First-principles data

SnPbGeCSi8 (P1)
functional: HISS
mixing energy relative to SnPbGe2Si8 and SnPbC2Si8 in the P1 structure: 17.41 meV/atom